Calculated properties

gas-phase dissociative ionization e⁻ + AlH(NEt2) → AlH + NEt2⁺ (rearranged) + 2 e⁻
functional: B2GP-PLYP-D3(BJ)//ωB97X-D3(BJ)
remark: not checked against measurements
thermochemical onset at 0 K: 7.56 eV

MoO(acac)2(OH) adsorbed on Mo(110), acac: acetylacetonate
functional: r2SCAN+rVV10//rev-vdW-DF2
remark: the same calculation in rev-vdW-DF2 missed its lab check; some starts fell apart, so it may be short-lived
formation energy w.r.t. Mo(s) + CH4(g) + H2O(g) + H2(g): 4.38 eV

wurtzite ZnO in P63mc, V on Zn's site, charge +3, no free-carrier scattering, 1e20 defects/cm³, 300 K, relaxation-time approximation
functional: PBEsol (partly with r2SCAN force constants) + T-matrix and Boltzmann transport
remark: the same calculation in r2SCAN missed its lab check on dopants that give free carriers; the defect's scattering is probably a little low
phonon frequency at 50% cumulative lattice thermal conductivity: 1.5 THz
MFP below which phonons contribute 50% of the lattice thermal conductivity: 160 nm

elementary step CH3C(N)NH2* + * → CH3C(N)NH* + H* on Co(0001)
functional: optB88-vdW//rev-vdW-DF2
remark: the same calculation in rev-vdW-DF2 missed its lab check
activation energy from the adsorbed reactant: 1.09 eV

β-Si3N4(0001) surface with 6.0 NH2 and 6.0 NH groups per nm², N atom (in C6H18N3Sn; bonded to 2 C and Sn; accepting an H bond from N; one of 3 alike) of the adsorbed product of the step N-H* + Sn(NMe2)4 → N-Sn(NMe2)3* + HNMe2, at a coverage of 0.67/nm²
functional: r2SCAN+rVV10
remark: the product may have lower forms
bond length d(N-C): 1.45 Å
bond length d(N-Sn): 2.04 Å
d(H···A) of the H-bond accepted from N: 2.39 Å
z − z(top heavy atom of the adsorbate-free surface): 2.4 Å

clean TiN (100) facet, reaction Ru(EtCp)2 → C14H17Ru* + H* (by C-H scission, on the surface's metal atoms; Ru(EtCp)2 = bis(ethylcyclopentadienyl)ruthenium) at a full inhibitor layer of 1,2,4-triazole (bound by triazole → C2H2N3* + ½ H2; 5.6 per nm²), cell footprint 1.78 nm², gas pressure set to 10 Pa
functional: transition-state theory on optB88-vdW//r2SCAN+rVV10
remark: not checked against measurements; from a constrained structure, not a true saddle; the final products' energy is unknown; with estimated vibrations
log10(net TOF / s⁻¹) at 150 °C, without competing reactions: -30.7
log10(net TOF / s⁻¹) at 250 °C, without competing reactions: -25.0
log10(net TOF / s⁻¹) at 350 °C, without competing reactions: -21.1

an isolated pair of neutral As and Cd atoms, lowest electronic state found, positive if the Cd end is positive
functional: scalar-relativistic r2SCAN
permanent dipole moment (PDM) at R = 0.3 Å: -1.49 D
permanent dipole moment (PDM) at R = 0.35 Å: -0.71 D
permanent dipole moment (PDM) at R = 0.4 Å: -2.05 D
permanent dipole moment (PDM) at R = 0.45 Å: 1.72 D
permanent dipole moment (PDM) at R = 0.5 Å: -2.21 D
permanent dipole moment (PDM) at R = 0.6 Å: -3.13 D

amorphous In-Ga-Zn oxide (In:Ga:Zn = 1:3:2), O atom (of a hydroxyl; neighbours Zn at 2.00 Å (which has 4 O), Zn at 2.06 Å (4 O), In at 2.26 Å (5 O); H at 1.000 Å; 1.0 Å from the defect) at interstitial H (charge +1; as a hydroxyl; nearest metals Zn at 2.5 Å, In at 2.5 Å, Ga at 2.5 Å, Zn at 2.6 Å and In at 2.7 Å)
functional: HSE06 on r2SCAN geometries
remark: such values missed their lab check; a learned potential made the glass
oxygen-17 quadrupolar coupling C_Q: -2.81 MHz
η (EFG): 0.84